Simulation summary

low-density amorphous InGaZnO4 (5.53 g/cm³), H atom (of a hydroxyl; nearest O at 1.021 and 1.56 Å; its O has Ga at 1.90 Å (which has 4 O), Ga at 1.97 Å (6 O)) at interstitial H (charge -1; as a hydroxyl; nearest metals Ga at 2.4 Å, Ga at 2.5 Å, Zn at 2.5 Å, Zn at 2.7 Å and In at 2.9 Å); LAK on r2SCAN geometries (remark: such values missed their lab check, which had only other elements; a learned potential made the glass; metals trap two of the electrons, and in HSE06 such forms are almost never as stable as charge +1; includes a lasting rearrangement of the glass); ²H C_Q 0.145 MHz; EFG asymmetry parameter η 0.19